Relaxed structures from a DFT study of these cases:
- a 2-atom Mg cluster on θ-TaN(0001), with a full layer of NH in the places of the next N
- a single Mg adatom on θ-TaN(0001), with a full layer of NH in the places of the next N
- a 3-atom Mg cluster on θ-TaN(0001), with a full layer of NH in the places of the next N
- a 4-atom Mg cluster on θ-TaN(0001), with a full layer of NH in the places of the next N

They can include metastable forms and reference structures, such as a clean host or a free molecule. Learned potentials proposed many of the starting structures, and made any amorphous part.

A slab (H12Mg3N48Ta48, net moment 3.9 μB), relaxed in r2SCAN+rVV10 with the first 36 atoms held:
111
Lattice="10.1499 0 0 -5.0749 8.79 0 0 0 29.4" pbc="T T F"
Ta 0 0 2
Ta 5.075 0 2
Ta 2.537 1.465 2
Ta 7.612 1.465 2
Ta 0 2.93 2
Ta 5.075 2.93 2
Ta -2.538 4.395 2
Ta 2.537 4.395 2
Ta 0 5.86 2
Ta 5.075 5.86 2
Ta -2.538 7.325 2
Ta 2.537 7.325 2
N 3.383 0 3.44
N 8.458 0 3.44
N 0.846 1.465 3.44
N 5.921 1.465 3.44
N -1.692 2.93 3.44
N 3.383 2.93 3.44
N 0.846 4.395 3.44
N 5.921 4.395 3.44
N -1.692 5.86 3.44
N 3.383 5.86 3.44
N -4.229 7.325 3.44
N 0.846 7.325 3.44
Ta 0 0 4.88
Ta 5.075 0 4.88
Ta 2.537 1.465 4.88
Ta 7.612 1.465 4.88
Ta 0 2.93 4.88
Ta 5.075 2.93 4.88
Ta -2.538 4.395 4.88
Ta 2.537 4.395 4.88
Ta 0 5.86 4.88
Ta 5.075 5.86 4.88
Ta -2.538 7.325 4.88
Ta 2.537 7.325 4.88
N 8.458 -0.001 6.316
N 0.845 1.464 6.315
N 5.92 1.464 6.316
N -1.693 2.931 6.316
N 3.383 2.93 6.313
N 0.845 4.396 6.315
N 5.92 4.397 6.318
N -1.692 5.86 6.317
N 3.385 5.861 6.317
N -4.229 7.324 6.319
N 0.846 7.325 6.318
N -1.691 8.788 6.317
Ta 0 -0.001 7.769
Ta 2.536 1.462 7.764
Ta 7.61 1.465 7.766
Ta -0.003 2.931 7.766
Ta 5.072 2.93 7.765
Ta -2.539 4.397 7.77
Ta 2.538 4.396 7.764
Ta 0.001 5.861 7.77
Ta 5.077 5.862 7.773
Ta -2.535 7.322 7.771
Ta 2.541 7.327 7.77
Ta 0 8.787 7.771
N 0.841 1.459 9.18
N 5.914 1.462 9.184
N 3.377 2.927 9.174
N 8.445 2.936 9.181
N 0.847 4.403 9.181
N 5.911 4.403 9.191
N -1.689 5.858 9.192
N 3.396 5.864 9.191
N -4.217 7.327 9.198
N 0.858 7.326 9.192
N -1.696 8.778 9.187
N 3.384 8.788 9.185
Ta -0.003 0.016 10.642
Ta 2.536 1.466 10.621
Ta 7.611 1.47 10.628
Ta 0.001 2.928 10.637
Ta 5.072 2.928 10.628
Ta 2.535 4.394 10.621
Ta 7.603 4.376 10.645
Ta 0.018 5.857 10.644
Ta -2.538 7.325 10.646
Ta 2.519 7.327 10.647
Ta 5.083 0.02 10.661
Ta 5.065 5.847 10.67
N 0.859 1.471 11.884
N 5.93 1.483 11.891
N -1.683 2.919 11.888
N 3.381 2.931 11.876
N 0.854 4.383 11.887
N 5.931 4.406 11.996
N 3.375 5.874 11.986
N 0.825 7.324 11.995
N -1.685 8.785 11.982
N 3.391 8.772 12
N -1.667 5.791 12.084
N -4.185 7.373 12.059
H -1.181 5.076 12.633
H 8.121 0.611 12.729
H 5.558 3.809 12.738
H -3.841 8.062 12.735
H 3.07 0.587 12.752
H 3.078 5.278 12.762
H 1.438 7.294 12.812
H 5.907 1.482 12.905
H 0.812 1.563 12.892
H 3.339 2.917 12.89
H 8.445 2.89 12.902
H 0.906 4.338 12.899
Mg 4.199 7.317 13.176
Mg -0.848 7.367 13.173
Mg 6.746 5.805 13.253

A slab (H12Mg3N48Ta48, net moment 0.4 μB), relaxed in RPBE with the first 36 atoms held:
111
Lattice="10.1499 0 0 -5.0749 8.79 0 0 0 29.4" pbc="T T F"
Ta 0 0 2
Ta 5.075 0 2
Ta 2.537 1.465 2
Ta 7.612 1.465 2
Ta 0 2.93 2
Ta 5.075 2.93 2
Ta -2.538 4.395 2
Ta 2.537 4.395 2
Ta 0 5.86 2
Ta 5.075 5.86 2
Ta -2.538 7.325 2
Ta 2.537 7.325 2
N 3.383 0 3.44
N 8.458 0 3.44
N 0.846 1.465 3.44
N 5.921 1.465 3.44
N -1.692 2.93 3.44
N 3.383 2.93 3.44
N 0.846 4.395 3.44
N 5.921 4.395 3.44
N -1.692 5.86 3.44
N 3.383 5.86 3.44
N -4.229 7.325 3.44
N 0.846 7.325 3.44
Ta 0 0 4.88
Ta 5.075 0 4.88
Ta 2.537 1.465 4.88
Ta 7.612 1.465 4.88
Ta 0 2.93 4.88
Ta 5.075 2.93 4.88
Ta -2.538 4.395 4.88
Ta 2.537 4.395 4.88
Ta 0 5.86 4.88
Ta 5.075 5.86 4.88
Ta -2.538 7.325 4.88
Ta 2.537 7.325 4.88
N 8.458 -0.001 6.337
N 0.844 1.464 6.336
N 5.92 1.463 6.338
N -1.693 2.931 6.337
N 3.383 2.93 6.334
N 0.845 4.396 6.337
N 5.92 4.397 6.339
N -1.692 5.86 6.338
N 3.385 5.861 6.339
N -4.229 7.324 6.34
N 0.846 7.325 6.34
N -1.691 8.788 6.338
Ta 2.535 1.461 7.807
Ta 7.61 1.464 7.809
Ta -0.004 2.932 7.809
Ta 5.071 2.931 7.809
Ta -2.539 4.398 7.814
Ta 2.539 4.397 7.807
Ta 0.001 5.86 7.815
Ta 5.078 5.862 7.819
Ta -2.535 7.322 7.816
Ta 2.541 7.327 7.816
Ta -5.074 8.789 7.813
Ta 0.001 8.787 7.815
N 0.841 1.46 9.243
N 5.913 1.46 9.25
N 3.377 2.927 9.237
N 8.444 2.937 9.245
N 0.846 4.403 9.245
N 5.91 4.404 9.257
N -1.688 5.857 9.257
N 3.399 5.864 9.256
N -4.215 7.328 9.262
N 0.859 7.326 9.259
N -1.696 8.776 9.25
N 3.384 8.788 9.25
Ta -0.004 0.014 10.728
Ta 2.535 1.464 10.704
Ta 7.609 1.471 10.712
Ta -0.001 2.929 10.721
Ta 5.071 2.927 10.711
Ta 2.535 4.393 10.705
Ta 7.6 4.38 10.735
Ta 0.016 5.861 10.736
Ta -2.538 7.323 10.738
Ta 2.525 7.327 10.742
Ta 5.082 0.014 10.754
Ta 5.068 5.851 10.769
N 0.856 1.476 11.985
N 5.928 1.484 11.999
N -1.685 2.918 11.994
N 3.379 2.929 11.978
N 0.854 4.381 11.992
N 3.39 0.004 12.09
N 5.929 4.401 12.101
N 3.37 5.868 12.095
N 0.822 7.324 12.113
N -4.187 7.383 12.139
N 3.392 8.77 12.109
N -1.664 5.779 12.187
H 8.12 0.603 12.849
H -1.193 5.08 12.775
H 3.073 0.585 12.876
H 5.568 3.821 12.867
H 3.075 5.293 12.893
H 1.432 7.305 12.941
H -3.843 8.004 12.886
H 5.91 1.483 13.018
H 0.821 1.552 13
H 3.335 2.919 12.997
H 8.445 2.889 13.013
H 0.906 4.339 13.01
Mg -0.867 7.365 13.343
Mg 4.202 7.312 13.358
Mg 6.732 5.803 13.462

A slab (H12Mg3N48Ta48, net moment 2.8 μB), relaxed in r2SCAN+rVV10 with the first 36 atoms held:
111
Lattice="10.1499 0 0 -5.0749 8.79 0 0 0 29.4" pbc="T T F"
Ta 0 0 2
Ta 5.075 0 2
Ta 2.537 1.465 2
Ta 7.612 1.465 2
Ta 0 2.93 2
Ta 5.075 2.93 2
Ta -2.538 4.395 2
Ta 2.537 4.395 2
Ta 0 5.86 2
Ta 5.075 5.86 2
Ta -2.538 7.325 2
Ta 2.537 7.325 2
N 3.383 0 3.44
N 8.458 0 3.44
N 0.846 1.465 3.44
N 5.921 1.465 3.44
N -1.692 2.93 3.44
N 3.383 2.93 3.44
N 0.846 4.395 3.44
N 5.921 4.395 3.44
N -1.692 5.86 3.44
N 3.383 5.86 3.44
N -4.229 7.325 3.44
N 0.846 7.325 3.44
Ta 0 0 4.88
Ta 5.075 0 4.88
Ta 2.537 1.465 4.88
Ta 7.612 1.465 4.88
Ta 0 2.93 4.88
Ta 5.075 2.93 4.88
Ta -2.538 4.395 4.88
Ta 2.537 4.395 4.88
Ta 0 5.86 4.88
Ta 5.075 5.86 4.88
Ta -2.538 7.325 4.88
Ta 2.537 7.325 4.88
N 3.382 0.001 6.315
N 8.457 0.001 6.315
N 0.846 1.466 6.316
N 5.922 1.466 6.314
N -1.692 2.93 6.318
N 3.382 2.93 6.315
N 0.846 4.394 6.316
N 5.922 4.395 6.314
N -1.693 5.859 6.315
N 3.382 5.859 6.315
N -4.229 7.326 6.313
N 0.846 7.324 6.313
Ta -0.001 0.003 7.768
Ta 5.074 0.001 7.765
Ta 2.537 1.466 7.771
Ta 7.614 1.466 7.774
Ta 0.002 2.93 7.775
Ta 5.077 2.93 7.767
Ta -2.536 4.394 7.774
Ta 2.537 4.394 7.771
Ta -0.001 5.857 7.768
Ta 5.074 5.859 7.765
Ta -2.54 7.325 7.767
Ta 2.535 7.325 7.767
N 3.379 0.005 9.179
N 8.455 0.006 9.182
N 0.847 1.47 9.185
N 5.925 1.468 9.178
N -1.682 2.93 9.195
N 3.392 2.93 9.18
N 0.848 4.39 9.185
N 5.925 4.392 9.178
N -1.694 5.854 9.182
N 3.379 5.855 9.179
N 0.837 7.323 9.174
N 5.912 7.328 9.174
Ta 0.001 0.002 10.629
Ta 5.074 0.001 10.619
Ta 5.061 2.93 10.625
Ta 0.001 5.858 10.629
Ta 5.073 5.859 10.619
Ta -2.541 7.325 10.637
Ta 2.534 7.326 10.637
Ta 2.544 1.447 10.655
Ta 7.623 1.451 10.666
Ta -0.018 2.93 10.655
Ta -2.527 4.409 10.666
Ta 2.543 4.413 10.655
N 3.388 2.93 11.935
N -1.679 5.876 11.889
N 3.397 5.875 11.881
N 0.843 7.327 11.871
N 5.918 7.323 11.871
N -1.678 8.775 11.881
N 3.395 8.774 11.889
N 0.848 1.477 11.992
N 5.914 1.458 11.959
N 8.435 2.93 12.005
N 0.848 4.383 11.992
N 5.914 4.402 11.959
H 0.532 0.907 12.78
H 5.614 0.931 12.781
H -1.135 2.93 12.846
H 3.95 2.93 12.793
H 5.614 4.929 12.782
H 0.532 4.953 12.78
H -1.7 5.927 12.901
H 3.379 5.921 12.893
H 0.837 7.334 12.884
H 5.912 7.316 12.884
H -1.696 8.729 12.893
H 3.375 8.724 12.901
Mg 6.708 2.93 13.145
Mg 1.75 2.93 13.152
Mg 4.239 2.931 15.188

A slab (H12Mg3N48Ta48), relaxed in RPBE with the first 36 atoms held:
111
Lattice="10.1499 0 0 -5.0749 8.79 0 0 0 29.4" pbc="T T F"
Ta 0 0 2
Ta 5.075 0 2
Ta 2.537 1.465 2
Ta 7.612 1.465 2
Ta 0 2.93 2
Ta 5.075 2.93 2
Ta -2.538 4.395 2
Ta 2.537 4.395 2
Ta 0 5.86 2
Ta 5.075 5.86 2
Ta -2.538 7.325 2
Ta 2.537 7.325 2
N 3.383 0 3.44
N 8.458 0 3.44
N 0.846 1.465 3.44
N 5.921 1.465 3.44
N -1.692 2.93 3.44
N 3.383 2.93 3.44
N 0.846 4.395 3.44
N 5.921 4.395 3.44
N -1.692 5.86 3.44
N 3.383 5.86 3.44
N -4.229 7.325 3.44
N 0.846 7.325 3.44
Ta 0 0 4.88
Ta 5.075 0 4.88
Ta 2.537 1.465 4.88
Ta 7.612 1.465 4.88
Ta 0 2.93 4.88
Ta 5.075 2.93 4.88
Ta -2.538 4.395 4.88
Ta 2.537 4.395 4.88
Ta 0 5.86 4.88
Ta 5.075 5.86 4.88
Ta -2.538 7.325 4.88
Ta 2.537 7.325 4.88
N 3.382 0.001 6.336
N 8.457 0.002 6.337
N 0.845 1.466 6.337
N 5.922 1.465 6.336
N -1.691 2.93 6.34
N 3.383 2.93 6.338
N 0.846 4.394 6.337
N 5.922 4.395 6.336
N -1.693 5.858 6.337
N 3.382 5.859 6.336
N -4.229 7.326 6.334
N 0.846 7.324 6.334
Ta -0.001 0.003 7.812
Ta 5.074 0.001 7.808
Ta 2.537 1.467 7.816
Ta 7.614 1.467 7.819
Ta 0.002 2.93 7.821
Ta 5.078 2.93 7.811
Ta -2.536 4.393 7.819
Ta 2.537 4.394 7.816
Ta -0.001 5.857 7.812
Ta 5.074 5.859 7.808
Ta -2.541 7.325 7.811
Ta 2.535 7.325 7.811
N 3.379 0.006 9.243
N 8.454 0.007 9.249
N 5.926 1.467 9.242
N 3.394 2.93 9.248
N 5.926 4.393 9.242
N -1.696 5.853 9.249
N 3.379 5.854 9.243
N 0.837 7.322 9.237
N 5.911 7.328 9.237
N 0.847 1.469 9.251
N -1.679 2.93 9.262
N 0.847 4.391 9.251
Ta 5.072 0.001 10.702
Ta 10.148 0.002 10.713
Ta 2.542 1.452 10.746
Ta 5.067 2.93 10.714
Ta 2.542 4.408 10.746
Ta -0.002 5.858 10.713
Ta 5.072 5.86 10.702
Ta -2.541 7.324 10.722
Ta 2.534 7.326 10.722
Ta 7.621 1.457 10.759
Ta -0.013 2.93 10.751
Ta -2.529 4.403 10.759
N 3.394 2.93 12.041
N -1.682 5.877 11.998
N 3.394 5.875 11.987
N 0.843 7.326 11.976
N 5.918 7.324 11.976
N -1.681 8.775 11.987
N 3.393 8.773 11.998
N 0.85 1.473 12.098
N 5.912 1.451 12.062
N 8.436 2.93 12.118
N 0.85 4.387 12.098
N 5.912 4.409 12.062
H 0.553 0.926 12.914
H 5.628 0.956 12.915
H 3.94 2.93 12.917
H 0.553 4.934 12.914
H 5.628 4.904 12.916
H -1.155 2.93 12.98
H -1.698 5.924 13.015
H 3.379 5.914 13.005
H 0.836 7.334 12.995
H 5.911 7.316 12.995
H -1.696 8.736 13.005
H 3.377 8.726 13.015
Mg 6.691 2.93 13.346
Mg 1.759 2.93 13.355
Mg 4.22 2.929 15.373

A slab (H12Mg4N48Ta48), relaxed in PBEsol with the first 36 atoms held:
112
Lattice="10.1499 0 0 -5.0749 8.79 0 0 0 29.4" pbc="T T F"
Ta 0 0 2
Ta 5.075 0 2
Ta 2.537 1.465 2
Ta 7.612 1.465 2
Ta 0 2.93 2
Ta 5.075 2.93 2
Ta -2.538 4.395 2
Ta 2.537 4.395 2
Ta 0 5.86 2
Ta 5.075 5.86 2
Ta -2.538 7.325 2
Ta 2.537 7.325 2
N 3.383 0 3.44
N 8.458 0 3.44
N 0.846 1.465 3.44
N 5.921 1.465 3.44
N -1.692 2.93 3.44
N 3.383 2.93 3.44
N 0.846 4.395 3.44
N 5.921 4.395 3.44
N -1.692 5.86 3.44
N 3.383 5.86 3.44
N -4.229 7.325 3.44
N 0.846 7.325 3.44
Ta 0 0 4.88
Ta 5.075 0 4.88
Ta 2.537 1.465 4.88
Ta 7.612 1.465 4.88
Ta 0 2.93 4.88
Ta 5.075 2.93 4.88
Ta -2.538 4.395 4.88
Ta 2.537 4.395 4.88
Ta 0 5.86 4.88
Ta 5.075 5.86 4.88
Ta -2.538 7.325 4.88
Ta 2.537 7.325 4.88
N 3.385 0 6.313
N 0.847 1.465 6.311
N 5.919 1.464 6.311
N -1.693 2.931 6.311
N 3.382 2.929 6.31
N 0.845 4.394 6.308
N 5.92 4.397 6.313
N -1.693 5.859 6.31
N 3.385 5.863 6.313
N 0.847 7.328 6.313
N 5.921 7.323 6.311
N 3.382 8.789 6.31
Ta 5.077 0.001 7.76
Ta 2.538 1.462 7.76
Ta 7.609 1.466 7.754
Ta -0.001 2.929 7.754
Ta 5.07 2.93 7.755
Ta 2.536 4.395 7.753
Ta 7.609 4.395 7.76
Ta 0 5.859 7.753
Ta 5.075 5.863 7.76
Ta -2.535 7.321 7.755
Ta 2.54 7.33 7.76
Ta -5.073 8.787 7.754
N 8.46 0.004 9.17
N 0.851 1.457 9.17
N 5.915 1.471 9.171
N 3.374 2.928 9.17
N 8.448 2.931 9.17
N 0.847 4.398 9.162
N 5.904 4.399 9.178
N -1.689 5.851 9.17
N 3.381 5.869 9.179
N -4.221 7.323 9.171
N 0.854 7.328 9.179
N -1.68 8.777 9.178
Ta -0.001 0.002 10.596
Ta 2.52 1.457 10.642
Ta 7.614 1.465 10.596
Ta -0.003 2.925 10.616
Ta 5.065 2.946 10.604
Ta 2.533 4.397 10.589
Ta 7.614 4.376 10.642
Ta 0.003 5.858 10.589
Ta 5.067 5.855 10.65
Ta -2.519 7.324 10.604
Ta 0 8.781 10.65
Ta 2.534 7.319 10.651
N 0.848 4.4 11.848
N 0.828 1.46 11.872
N 3.376 2.922 11.945
N 8.462 2.912 11.872
N 5.909 4.39 11.943
N -1.696 5.85 11.945
N 3.369 5.857 11.934
N 0.85 7.311 11.934
N -1.691 8.778 11.943
N 8.48 0.038 12.031
N 5.953 1.532 11.965
N -4.188 7.386 11.965
H 8.891 0.744 12.663
H 6.38 2.103 12.716
H -3.908 8.043 12.716
H 3.013 3.407 12.778
H 5.532 4.034 12.84
H 3.05 5.428 12.816
H -1.093 5.778 12.778
H 0.637 6.822 12.817
H -1.811 8.273 12.84
H 0.85 1.516 12.894
H -1.65 2.959 12.894
H 0.822 4.353 12.87
Mg 4.204 1.452 13.185
Mg 6.767 5.833 13.185
Mg 4.224 7.233 13.291
Mg 1.616 8.741 13.29

A slab (H12Mg4N48Ta48), relaxed in PBEsol with the first 36 atoms held:
112
Lattice="10.1499 0 0 -5.0749 8.79 0 0 0 29.4" pbc="T T F"
Ta 0 0 2
Ta 5.075 0 2
Ta 2.537 1.465 2
Ta 7.612 1.465 2
Ta 0 2.93 2
Ta 5.075 2.93 2
Ta -2.538 4.395 2
Ta 2.537 4.395 2
Ta 0 5.86 2
Ta 5.075 5.86 2
Ta -2.538 7.325 2
Ta 2.537 7.325 2
N 3.383 0 3.44
N 8.458 0 3.44
N 0.846 1.465 3.44
N 5.921 1.465 3.44
N -1.692 2.93 3.44
N 3.383 2.93 3.44
N 0.846 4.395 3.44
N 5.921 4.395 3.44
N -1.692 5.86 3.44
N 3.383 5.86 3.44
N -4.229 7.325 3.44
N 0.846 7.325 3.44
Ta 0 0 4.88
Ta 5.075 0 4.88
Ta 2.537 1.465 4.88
Ta 7.612 1.465 4.88
Ta 0 2.93 4.88
Ta 5.075 2.93 4.88
Ta -2.538 4.395 4.88
Ta 2.537 4.395 4.88
Ta 0 5.86 4.88
Ta 5.075 5.86 4.88
Ta -2.538 7.325 4.88
Ta 2.537 7.325 4.88
N 3.384 -0.001 6.31
N 8.459 0.001 6.307
N 0.845 1.466 6.31
N 5.919 1.466 6.313
N -1.692 2.93 6.31
N 3.384 2.931 6.31
N 0.844 4.396 6.312
N 5.92 4.394 6.312
N -1.691 5.86 6.311
N 3.385 5.859 6.308
N -4.229 7.324 6.311
N 0.842 7.325 6.311
Ta 2.537 7.324 7.748
Ta 0 0 7.754
Ta 2.537 1.466 7.754
Ta 7.611 1.465 7.755
Ta -0.002 2.931 7.758
Ta 5.074 2.93 7.762
Ta -2.537 4.393 7.76
Ta 2.539 4.397 7.755
Ta -0.003 5.86 7.761
Ta 5.078 5.857 7.76
Ta -2.536 7.323 7.758
Ta -0.004 8.789 7.76
N 3.376 0.001 9.168
N 8.454 0 9.155
N 0.847 1.474 9.165
N 5.913 1.463 9.177
N -1.692 2.931 9.169
N 3.378 2.934 9.168
N 0.849 4.406 9.175
N 5.93 4.388 9.177
N -1.69 5.855 9.176
N 3.392 5.862 9.159
N -4.223 7.319 9.169
N 0.838 7.319 9.169
Ta 5.079 0.019 10.641
Ta 2.537 1.465 10.595
Ta 7.609 1.462 10.607
Ta 0.007 2.912 10.632
Ta 5.077 2.917 10.646
Ta 2.525 4.402 10.606
Ta 7.599 4.381 10.613
Ta 0.013 5.863 10.645
Ta 5.091 5.869 10.639
Ta -2.545 7.335 10.614
Ta 2.54 7.33 10.572
Ta -5.07 8.788 10.612
N 3.384 8.783 11.843
N 0.862 1.452 11.862
N 5.941 1.467 11.879
N 3.363 2.934 11.93
N 0.84 4.378 11.925
N 3.378 5.9 11.892
N -4.225 7.335 11.873
N 0.875 7.349 11.923
N -1.681 2.943 11.967
N 5.908 4.381 11.967
N -1.759 5.843 12.014
N -1.686 8.762 11.966
H 8.127 2.309 12.709
H -2.56 6.004 12.655
H 2.975 0.468 12.769
H 3.026 2.524 12.816
H 6.446 4.245 12.838
H 1.454 4.308 12.765
H 3.203 6.357 12.804
H 1.453 7.402 12.78
H 0.801 1.44 12.883
H 5.922 1.441 12.901
H 5.864 7.416 12.891
H 3.411 8.765 12.866
Mg 4.153 4.437 13.146
Mg -0.801 4.37 13.176
Mg -0.756 7.316 13.17
Mg 1.675 5.293 14.918

A slab (H12Mg4N48Ta48), relaxed in PBEsol with the first 36 atoms held:
112
Lattice="10.1499 0 0 -5.0749 8.79 0 0 0 29.4" pbc="T T F"
Ta 0 0 2
Ta 5.075 0 2
Ta 2.537 1.465 2
Ta 7.612 1.465 2
Ta 0 2.93 2
Ta 5.075 2.93 2
Ta -2.538 4.395 2
Ta 2.537 4.395 2
Ta 0 5.86 2
Ta 5.075 5.86 2
Ta -2.538 7.325 2
Ta 2.537 7.325 2
N 3.383 0 3.44
N 8.458 0 3.44
N 0.846 1.465 3.44
N 5.921 1.465 3.44
N -1.692 2.93 3.44
N 3.383 2.93 3.44
N 0.846 4.395 3.44
N 5.921 4.395 3.44
N -1.692 5.86 3.44
N 3.383 5.86 3.44
N -4.229 7.325 3.44
N 0.846 7.325 3.44
Ta 0 0 4.88
Ta 5.075 0 4.88
Ta 2.537 1.465 4.88
Ta 7.612 1.465 4.88
Ta 0 2.93 4.88
Ta 5.075 2.93 4.88
Ta -2.538 4.395 4.88
Ta 2.537 4.395 4.88
Ta 0 5.86 4.88
Ta 5.075 5.86 4.88
Ta -2.538 7.325 4.88
Ta 2.537 7.325 4.88
N 3.382 0.002 6.31
N 8.46 0 6.311
N 0.847 1.465 6.314
N 5.921 1.466 6.311
N -1.69 2.929 6.31
N 3.382 2.929 6.312
N 0.846 4.394 6.311
N 5.919 4.394 6.31
N -1.692 5.86 6.308
N 3.382 5.86 6.31
N -4.231 7.327 6.31
N 0.846 7.326 6.309
Ta 7.611 4.394 7.75
Ta 0.002 -0.001 7.762
Ta 5.075 0.002 7.753
Ta 2.54 1.465 7.761
Ta 7.617 1.465 7.759
Ta 0.002 2.929 7.76
Ta 5.073 2.928 7.757
Ta 2.534 4.393 7.758
Ta -0.002 5.861 7.753
Ta 5.071 5.859 7.754
Ta -2.54 7.328 7.753
Ta 2.538 7.327 7.755
N 3.381 0.005 9.17
N 8.468 0.005 9.175
N 0.862 1.462 9.186
N 5.933 1.468 9.173
N -1.684 2.927 9.169
N 3.376 2.925 9.178
N 0.84 4.391 9.171
N 5.912 4.39 9.163
N -1.698 5.866 9.159
N 3.374 5.856 9.168
N 0.845 7.331 9.163
N 5.912 7.328 9.169
Ta 2.536 1.464 10.645
Ta 7.591 1.468 10.623
Ta 0 2.932 10.634
Ta 5.081 2.936 10.623
Ta 2.528 4.414 10.619
Ta 7.605 4.4 10.59
Ta 0 5.861 10.606
Ta 5.073 5.856 10.609
Ta -2.541 7.303 10.601
Ta 2.536 7.33 10.609
Ta 0.019 8.785 10.607
Ta 5.075 8.784 10.644
N 8.435 2.946 11.92
N 5.924 4.404 11.863
N -1.684 5.85 11.854
N 3.389 5.875 11.867
N 0.849 7.317 11.864
N 8.459 0.035 11.987
N 0.864 1.443 11.962
N 5.879 1.471 11.958
N 3.394 2.999 12.024
N 0.863 4.388 11.954
N -4.206 7.333 11.957
N -1.645 8.719 11.966
H -1.229 8.052 12.641
H 3.805 3.704 12.661
H 0.492 4.952 12.735
H 5.59 6.723 12.713
H 3.049 8.189 12.73
H 6.529 1.468 12.758
H -1.932 3.503 12.761
H 5.982 4.39 12.885
H -1.749 5.842 12.875
H 3.331 5.885 12.89
H 0.873 7.323 12.888
Mg -0.835 1.55 13.102
Mg 4.215 1.46 13.234
Mg 1.567 2.902 13.245
Mg -3.342 8.765 13.177
H -0.042 2.642 14.393

A slab (H12Mg4N48Ta48, net moment 3.9 μB), relaxed in r2SCAN+rVV10 with the first 36 atoms held:
112
Lattice="10.1499 0 0 -5.0749 8.79 0 0 0 29.4" pbc="T T F"
Ta 0 0 2
Ta 5.075 0 2
Ta 2.537 1.465 2
Ta 7.612 1.465 2
Ta 0 2.93 2
Ta 5.075 2.93 2
Ta -2.538 4.395 2
Ta 2.537 4.395 2
Ta 0 5.86 2
Ta 5.075 5.86 2
Ta -2.538 7.325 2
Ta 2.537 7.325 2
N 3.383 0 3.44
N 8.458 0 3.44
N 0.846 1.465 3.44
N 5.921 1.465 3.44
N -1.692 2.93 3.44
N 3.383 2.93 3.44
N 0.846 4.395 3.44
N 5.921 4.395 3.44
N -1.692 5.86 3.44
N 3.383 5.86 3.44
N -4.229 7.325 3.44
N 0.846 7.325 3.44
Ta 0 0 4.88
Ta 5.075 0 4.88
Ta 2.537 1.465 4.88
Ta 7.612 1.465 4.88
Ta 0 2.93 4.88
Ta 5.075 2.93 4.88
Ta -2.538 4.395 4.88
Ta 2.537 4.395 4.88
Ta 0 5.86 4.88
Ta 5.075 5.86 4.88
Ta -2.538 7.325 4.88
Ta 2.537 7.325 4.88
N 3.385 0 6.319
N 8.458 -0.001 6.317
N 0.847 1.464 6.317
N 5.919 1.464 6.317
N 3.383 2.929 6.316
N 8.456 2.931 6.317
N 0.845 4.395 6.314
N 5.92 4.396 6.319
N -1.693 5.859 6.316
N 3.385 5.862 6.319
N -4.229 7.323 6.317
N 0.847 7.328 6.319
Ta 5.077 0.002 7.772
Ta 2.539 1.462 7.771
Ta 7.609 1.466 7.766
Ta -0.001 2.929 7.766
Ta 5.07 2.93 7.768
Ta 2.537 4.396 7.763
Ta 7.609 4.395 7.771
Ta 0 5.86 7.763
Ta 5.075 5.863 7.772
Ta -2.535 7.322 7.768
Ta 2.54 7.33 7.77
Ta -5.073 8.788 7.766
N 8.46 0.004 9.187
N 0.851 1.456 9.186
N 5.915 1.47 9.191
N 3.376 2.928 9.186
N 8.447 2.931 9.186
N 0.848 4.399 9.176
N 5.905 4.398 9.196
N -1.69 5.852 9.186
N 3.382 5.869 9.194
N -4.222 7.323 9.191
N 0.854 7.329 9.194
N -1.682 8.778 9.196
Ta 0.001 -0.001 10.623
Ta 7.611 1.465 10.623
Ta -0.002 2.927 10.636
Ta 5.067 2.945 10.631
Ta 2.534 4.397 10.609
Ta 0.003 5.859 10.609
Ta -2.521 7.326 10.631
Ta 2.518 1.459 10.664
Ta 7.616 4.376 10.663
Ta 5.066 5.853 10.671
Ta 2.533 7.318 10.668
Ta -0.002 8.779 10.671
N 0.827 1.465 11.896
N -1.683 2.914 11.896
N 0.848 4.4 11.872
N 5.948 1.524 12.028
N 3.376 2.925 11.973
N 5.91 4.395 11.974
N -1.692 5.852 11.973
N 3.371 5.862 11.965
N 0.853 7.316 11.965
N -4.192 7.378 12.028
N -1.687 8.781 11.974
N 8.481 0.041 12.059
H 8.882 0.732 12.696
H 6.388 2.114 12.739
H -3.902 8.054 12.739
H 3.014 3.401 12.8
H 3.034 5.438 12.831
H -1.099 5.776 12.8
H 0.654 6.813 12.831
H 0.842 1.53 12.909
H -1.634 2.959 12.909
H 5.532 4.044 12.859
H 0.821 4.352 12.885
H -1.801 8.278 12.859
Mg 4.184 1.463 13.217
Mg 6.788 5.82 13.217
Mg 4.209 7.244 13.317
Mg 1.632 8.733 13.316
